DFT results

crystal; space group; method; remark; result
trigonal Mo2S7SeW2; #156; optB88-vdW; -; hole mass (harmonic mean over directions) 0.999 m_e
triclinic BrCl3CsOP; #1; TPSS; doubtful; hole mass (harmonic mean over directions) 5.318 m_e
hexagonal BCNa; #187; r2SCAN; -; hole mass (harmonic mean over directions) 0.365 m_e
ScNbO4; C2/c; PBEsol; doubtful; hole mass (harmonic mean over directions) 2.258 m_e
orthorhombic AlInO4Zn; #74; r2SCAN; doubtful; hole mass (harmonic mean over directions) 1.367 m_e
rhombohedral In4P4SZn; #160; rev-vdW-DF2; doubtful: the gap is so narrow that the bands may be inverted; hole mass (harmonic mean over directions) 0.106 m_e
monoclinic Hg2Mg2SeTe3; #8; PBEsol; -; "hole mass (harmonic mean over directions) 0.202 m_e; shear modulus (Hill average) 13.19 GPa; Young's modulus (Hill average) 35.70 GPa; highest zone-centre vibration of the computed cell 284.5 cm⁻¹; energy of mixing from MgHgSe2 and MgHgTe2 in the Cm structure -11.15 meV/atom; Poisson's ratio (Hill average) 0.353"
monoclinic AuKPRb; #11; PBEsol; -; "hole mass (harmonic mean over directions) 1.349 m_e; shear modulus (Hill average) 10.17 GPa; Young's modulus (Hill average) 26.63 GPa; Poisson's ratio (Hill average) 0.309; longitudinal speed of sound in a polycrystal 2.689 km/s"
monoclinic Ga2SSe2; #8; LDA; doubtful; hole mass (harmonic mean over directions) 0.703 m_e
Pb7S5Se2; R3m; r2SCAN; -; hole mass (harmonic mean over directions) 0.862 m_e
tetragonal AsBaCs; #129; r2SCAN; doubtful; hole mass (harmonic mean over directions) 1.083 m_e
tetragonal Cd4HgSeTe4; #82; r2SCAN; -; hole mass (harmonic mean over directions) 0.175 m_e
orthorhombic Ba3BiBrCaTe2; #71; r2SCAN; -; "hole mass (harmonic mean over directions) 0.376 m_e; highest zone-centre vibration of the computed cell 144.6 cm⁻¹"
monoclinic Ba2Hf3S8; #12; PBEsol; doubtful; hole mass (harmonic mean over directions) 1.435 m_e
rhombohedral As4Ir4Se3Te; #146; LDA; -; hole mass (harmonic mean over directions) 0.474 m_e
CsRbK2Au2Sb2; Pm; r2SCAN; doubtful; hole mass (harmonic mean over directions) 1.486 m_e